Simulation summary

| Formula | Space group | System | Theory | Lattice parameter a [Å] | Unit-cell parameter c [Å] | Mean dopant-site bond length (CN = 3) [Å] | Atomic volume change ΔΩ/Ω_0 [%] |
|---|---|---|---|---|---|---|---|
| trigonal W3VS7Se | P3m1, #156 | Br_Se defect, 1 out of 4 | r2SCAN+D3(BJ) | 3.182 | 24.60 | 2.593 | -0.721 |